GFN1-xTB (tight binding) gives ZrS (zirconium monosulfide) (space group P4/nmm, #129) (+3% biaxial strain in the (110) plane, other dimensions held) an electronic density of states near the Fermi level (within about 0.2 eV) of 4.261 states/eV per atom, a ⟨vF⟩ of 0.682 10⁵ m/s, an E(ε) − E(0) of 17.27 meV atom⁻¹ and a mean biaxial stress (tension positive) of 2.829 GPa.
HISS predicts that Ta5Mn4Ni (space group P4/mmm, #123) has an electronic density of states near the Fermi level (within about 0.2 eV) of 0.341 states/eV per atom.
DFT-r2SCAN predicts that Y2Mn2Ga2B (space group C2/m, #12) (+1% biaxial strain in the (100) plane, other dimensions held) has an electronic density of states near the Fermi level (within about 0.2 eV) of 0.599 states/eV per atom, an E(ε) − E(0) of 2.701 meV atom⁻¹ and a mean biaxial stress (tension positive) of 2.490 GPa.
WC gives Ta2NbRu3 (space group P4/mmm, #123) (at 20 GPa) an electronic density of states near the Fermi level (within about 0.2 eV) of 0.757 states/eV per atom.